Calculated properties

Crystal, Symmetry, System, Method, Remark, ¹¹⁵In nuclear quadrupole coupling constant [MHz], Local spin population from Voronoi analysis [electrons]
Ga1 In1 O4 Zn1, P2/m, "In vacancy (VIn), Ga and Zn ordered in rows, charge -2, spin 1/2, on the In site with 6 O at a mean 2.19 Å, about Cs symmetry, nucleus: In with 6 O at 2.09 to 2.26 Å, 2.23 Å from the atom with the most spin, mean of 2 alike", r2SCAN on HSE06 geometries, -, 142, -0.006
cubic In2O3, -, "defect pair of Ti replacing In and interstitial O (Ti(In)–O(i)), charge 0, spin 1/2, on the In site with 6 O at a mean 2.19 Å, about C1 symmetry, nucleus: In with 6 O at 2.13 to 2.21 Å, 2.15 Å from the atom with the most spin", r2SCAN on HSE06 geometries, this charge is never the stable one, 177, -0.004